Computed values

In2Ga4BP7 (Cm), Si substituting for In (site 2 of 2), 1 in 4; SevenNet-l3i5 (machine-learned potential); substitutional energy: -0.26 eV
ZrMoSeTe3 (P3m1, no. 156), Sb incorporated on the Te sublattice (SbTe) (site 3 of 3), 1 in 12; r2SCAN+rVV10; substitutional energy: 1.44 eV
Sn3Ge2S5Se5 (P1), P substituting for S (site 2 of 5), 1 in 10; rVV10 (remark: doubtful); substitutional energy: 1.65 eV
two-layer pseudowollastonite (monocalcium silicate) (C2/c, no. 15), Mg incorporated on the Ca sublattice (MgCa) (site 2 of 2), 1 in 6; r2SCAN+D3(BJ); substitutional energy: 1.95 eV